Simulation summary

formula  case  method  remark  thermodynamic threshold (T = 0 K) [eV]
gas-phase dissociative ionization e⁻ + AsH2(OMe) → AsH(OMe) + H⁺ + 2 e⁻  -  ωB97M-V//ωB97X-D3(BJ)  not checked against measurements  16.40
gas-phase ion-pair formation e⁻ + Se(SiMe3)Cl → Se(SiMe3)⁺ + Cl⁻ + e⁻  -  r2SCAN-D4//ωB97X-D3(BJ)  not checked against measurements  7.45
gas-phase dissociative electron attachment e⁻ + AlF3(NCMe) → AlF2(NCMe) + F⁻  NCMe: acetonitrile  CCSD(T)//ωB97X-D3(BJ)  not checked against measurements  3.87
gas-phase electron-impact dissociative ionization GeF2Cl + e⁻ → F⁺ + GeFCl + 2e⁻  -  PBE0-D3(BJ)//ωB97X-D3(BJ)  not checked against measurements  20.45
the gas-phase ion-pair formation e⁻ + Zr(NH2)2(NMe2) → Zr(NH2)2⁺ + NMe2⁻ + e⁻  -  PBE0-D3(BJ)//ωB97X-D3(BJ)  not checked against measurements  9.47
gas-phase ion-pair formation e⁻ + BMeCl2 → BCl2⁺ + CH3⁻ + e⁻  -  B2GP-PLYP-D3(BJ)//ωB97X-D3(BJ)  not checked against measurements  11.79
gas-phase dissociative ionization e⁻ + AlMe2Et → AlMe2⁺ + C2H5 + 2 e⁻  -  r2SCAN-D4//ωB97X-D3(BJ)  not checked against measurements  9.23
dissociative attachment process e + AlCl(OH) → Cl⁻ + Al(OH) in the gas phase  -  r2SCAN-D4//ωB97X-D3(BJ)  not checked against measurements  -0.25
the gas-phase dissociative electron attachment e⁻ + CF3CH2OH → OCH2CF3⁻ + H  parent molecule: 2,2,2-trifluoroethanol  B2GP-PLYP-D3(BJ)//ωB97X-D3(BJ)  not checked against measurements  1.95
gas-phase ion-pair formation e⁻ + SiH3(OtBu) → SiH2(OtBu)⁺ + H⁻ + e⁻  -  r2SCAN-D4//ωB97X-D3(BJ)  not checked against measurements  9.81
gas-phase electron-impact dissociative ionization WO2Cl2 + e⁻ → Cl⁺ + WO2Cl + 2e⁻  -  B2GP-PLYP-D3(BJ)//ωB97X-D3(BJ)  not checked against measurements  17.61
gas-phase dissociative electron attachment e⁻ + Cu(acac)(C2H4) → Cu(C2H4) + acac⁻  acac: acetylacetonato  r2SCAN-D4//ωB97X-D3(BJ)  not checked against measurements  2.33
reaction NiOI(g) + e⁻ → NiI⁺(g) + O(g) + 2e⁻  -  r2SCAN-D4//ωB97X-D3(BJ)  not checked against measurements; a ground state's spin is unsure  12.16
dissociative attachment process e + GeHF3 → F⁻ + GeHF2 in the gas phase  -  CCSD(T)//ωB97X-D3(BJ)  not checked against measurements  2.25
gas-phase negative ion formation via e⁻ + WSCl2 → WCl2⁻ + S  -  r2SCAN-D4//ωB97X-D3(BJ)  not checked against measurements; a ground state's spin is unsure  4.09
reaction ZrCl(NH2)2(g) + e⁻ → Zr(NH2)2⁺(g) + Cl(g) + 2e⁻  -  r2SCAN-D4//ωB97X-D3(BJ)  not checked against measurements  11.47
gas-phase dissociative ionization e⁻ + PGMEA → CH3CHOC(O)CH3 + CH2OMe⁺ + 2 e⁻  parent molecule: 1-methoxy-2-propyl acetate  r2SCAN-D4//ωB97X-D3(BJ)  -  10.34
the gas-phase dissociative ionization e⁻ + InCl2(Me-amd) → InCl2⁺ + Me-amd + 2 e⁻  Me-amd: N,N'-dimethylacetamidinato  ωB97M-V//ωB97X-D3(BJ)  not checked against measurements  11.62
gas-phase dissociative ionization e⁻ + Sb(OEt) → Sb + OEt⁺ (rearranged) + 2 e⁻  -  B2GP-PLYP-D3(BJ)//ωB97X-D3(BJ)  not checked against measurements  8.80
ion-pair production in the gas phase (e + CoOF2 → CoF2⁺ + O⁻ + e)  -  PBE0-D3(BJ)//ωB97X-D3(BJ)  not checked against measurements  11.33
the gas-phase dissociative electron attachment e⁻ + SnCl(OH) → Sn(OH)⁻ + Cl  -  B2GP-PLYP-D3(BJ)//ωB97X-D3(BJ)  not checked against measurements  3.34
reaction NHBr2(g) + e⁻ → NHBr⁺(g) + Br(g) + 2e⁻  -  CCSD(T)//ωB97X-D3(BJ)  not checked against measurements; a ground state's spin is unsure  11.83
dissociative electron capture by gaseous Ga(GeH3)Cl2 to form the GaCl2⁻ anion and neutral GeH3  -  PBE0-D3(BJ)//ωB97X-D3(BJ)  not checked against measurements  -0.19
gas-phase dissociative electron attachment e⁻ + MoMeF4 → MoMeF3 + F⁻  -  PBE0-D3(BJ)//ωB97X-D3(BJ)  not checked against measurements  0.78